Computed values

formula & space group & case & method & remark & result \\
\hline
CoGeNiSi & #99 & - & optB88-vdW & doubtful: it includes the strain energy of another functional's geometry & heat of formation -0.15 eV per atom \\
Y166 & #191 & - & TPSS & - & net spin moment 0.99 μB per atom \\
AgTi$_{2}$ & - & (001)-oriented film, about 12 Å thick & r2SCAN meta-GGA & - & WF 3.97 eV \\
PPbTe$_{3}$ & - & As substituting for P ($\mathrm{As_{P}}$) in a sheet, 1 in 6 & DFT (PBEsol) & - & ionization potential (IP) 5.08 eV \\
Zn3SSe2 & Cmc21 & (100) surface, 5.9 Å film & PBE+D3(BJ) & - & calculated minimum direct energy gap 2.585 eV \\
ordered Sc$_{0.5}$Al$_{0.5}$N & - & (110)-oriented film, about 8 Å thick ({100} on the underlying cubic axes), with Y for the outermost Sc & HSEsol & - & conduction band minimum below the vacuum level 1.47 eV \\
ZrSnSe2Te2 & Pm & sheet, 2 layers & r2SCAN meta-GGA & doubtful & WF 5.57 eV \\
lutetium monotelluride & #194 & - & DFT (PBEsol) & - & heat of formation -1.19 eV per atom \\
GeSi$_{10}$Sn & #8 & neutral Si vacancy defect ($\mathrm{Vac_{Si}}$) (site 2 of 6), 36-atom cell & SCAN & - & calculated energy gap between occupied and unoccupied states 0.000 eV \\
arsenopyrite-type RuSSb(0 0 1) surface & - & 11.5 Å film & DFT-LDA & - & calculated band gap 0.00 eV \\
As$_{7}$B$_{5}$PSc$_{3}$ & #6 & - & DFT (PBEsol) & - & mean density of states in a window of roughly ±0.4 eV centred on E$_{F}$ 0.279 states/eV per atom; Sc$_{3}$B$_{5}$As$_{8}$–Sc$_{3}$B$_{5}$P$_{8}$ mixing energy (Pm endmembers as reference) 8.240 meV/atom \\
Ti3CN2 & P-3m1 & - & PET-OMAD-S (machine-learned potential) & - & lowest ω$_{opt}$(Γ) (< 0 if imaginary) 189.7 1/cm \\
yttrium pyrogermanate & #12 & - & r2SCAN meta-GGA & - & calculated band gap 4.70 eV \\
ordered AlP$_{0.2}$As$_{0.6}$Sb$_{0.2}$ & #160 & neutral Sb-on-Al antisite ($\mathrm{Sb_{Al}}$) (site 5 of 5), 70-atom cell & DFT (PBEsol) & - & average displacement of first-nearest-neighbor atoms away from the defect site 0.280 angstrom; maximum displacement of a host atom from its unrelaxed position 0.323 angstrom \\
CNNbZr & #156 & - & RPBE & - & calculated band gap 0.00 eV \\
Pt2Cu2TeS3 & I4/mmm & - & SevenNet-l3i5 (machine-learned potential) & doubtful: the cell and its end members may not have kept one structure & PtCuTe$_{2}$–PtCuS$_{2}$ mixing energy (P4/mmm endmembers as reference) 29.20 meV/atom \\
OSSn & #198 & - & TPSS & - & calculated energy gap between occupied and unoccupied states 0.146 eV \\
Mg$_{2}$PtSi & #194 & - & DFT (PBE) & - & mean density of states in a window of roughly ±0.4 eV centred on E$_{F}$ 0.216 states/eV per atom \\
Ti5CN4 & C2/m & neutral Ti vacancy (next to 6 N), 30-atom cell & r2SCAN meta-GGA & - & mean density of states in a window of roughly ±0.4 eV centred on E$_{F}$ 0.299 states/eV per atom \\
InAlNSb & R3m & - & DFT-LDA & - & mean density of states in a window of roughly ±0.2 eV centred on E$_{F}$ 0.252 states/eV per atom \\
ScPO4 & I-4 & (100) surface, 14.3 Å film & DFT (PBEsol) & - & conduction band minimum below the vacuum level 4.02 eV \\
MoO3-II & P21/m & F substituting for O (site 2 of 3), 16.7% F & r²SCAN+rVV10 & - & lattice parameter a 3.703 angstrom; cell parameter along the b axis 3.871 angstrom; mean distance between the dopant and its 2 nearest neighbours 1.995 angstrom; per-atom volume change ΔV/V$_{0}$ -0.047 % \\
Na2LaLuS4 & C2/m & (010) surface, 10.1 Å film & DFT (PBEsol) & - & ionization potential (IP) 4.74 eV \\
InAlAsSb & P3m1 & (11-20) surface, 13.0 Å film & DFT (PBEsol) & - & conduction band minimum below the vacuum level 4.15 eV \\